First-principles data

Q: What does HSE06 give for CrTa5 in P-3m1?
A: The average volume per atom is 17.1 A^3/atom.